Simulation summary

compound	space group	case	functional	remark	energy of the pair relative to the two isolated defects [eV]
W2Mo2Si6GeC9	Cm	far pair	PET-OMAD-S (machine-learned potential)	doubtful: the cell's symmetry or starting geometry may have kept it from a lower structure	-0.030